DFT results

zinc-blende GaN (#216), +2.4% biaxial strain in the (001) plane by HSE06@PBE → theoretical band gap 2.71 eV [measured: unstrained GaN (zincblende, F-43m): band gap 3.3 eV (0 K, direct)]
InGa3O6 (#8), +2.25% uniaxial strain along [010] by SevenNet-0 (machine-learned potential) → average volume per atom 12.0 Å^3/atom
CdCoO3 (#123), started as P4/mbm by LDA+U → magnetization M 0.49 μ_B/atom
Mn2FeCo (#25) by LAK (remark: doubtful) → mean density of states in a window of roughly ±0.2 eV centred on EF 1.089 states/eV per atom, average Fermi velocity 2.788 10⁵ m/s
Zn3S2Se (#156) by SCAN → theoretical band gap 2.03 eV
GdPbBi (#141) by PBE+U → lattice parameter a 4.677 angstrom, c lattice constant 33.19 angstrom
Ag2TaNbO6 (#146), +3% biaxial strain in the (0001) plane by HSE → theoretical band gap 3.49 eV
P2Se5 (#43), -1.2% biaxial strain in the (100) plane by PBE+rVV10L → me* 0.54 mₑ
TaRe2S5Se, two-dimensional structure, +2.4% uniaxial strain in its plane, at right angles to a shortest lattice vector, other dimensions held by GGA-PBE → strain energy per atom 5.340 meV/atom, σ2D (uniaxial, tensile positive) 2.362 N/m
Y2Sc3AlN6 (#156) by LDA → lattice parameter a 3.195 angstrom, c lattice constant 15.56 angstrom, theoretical density 5.114 g/cc, average distance from each atom to its closest neighbor 2.239 angstrom, d_min(N–first shell) 2.143 angstrom, longest N bond length in the first coordination shell 2.346 angstrom
L12 NiAu3 by AM05 → bulk modulus B0 183 GPa
SrAl4O7 (#15), -1.2% uniaxial strain along [100] by HSE06@PBE → theoretical lowest direct bandgap 5.603 eV [measured: SrAl4O7 (C2/c): optical gap 5.11 eV (powder, doped with 15% Dy3+, combustion synthesis, UV absorption)]